Simulation summary

Within transition-state theory on ωB97M-V//r²SCAN+rVV10, the reaction Ru(tmm)(CO)3 → Ru(tmm)(CO)2* + CO (Ru(tmm)(CO)3 = tricarbonyl(trimethylenemethane)ruthenium) at a full inhibitor layer of pivalic acid (bound by tBuCOOH + OH* → C5H9O2* + H2O; 2.8 per nm²), less one molecule per cell, on amorphous SiO2 with 4.1 OH per nm² (1.45 nm² cell, gas at 10 Pa) (remark: not checked against measurements; one patch of a glass that a learned potential made; the slab has a lower form; with estimated vibrations) is found to have a common logarithm of the net per-site reaction rate in s⁻¹ at 150 °C, competition from other reactions ignored of -13.1, a common logarithm of the net per-site reaction rate in s⁻¹ at 250 °C, competition from other reactions ignored of -10.9 and a common logarithm of the net per-site reaction rate in s⁻¹ at 350 °C, competition from other reactions ignored of -9.4.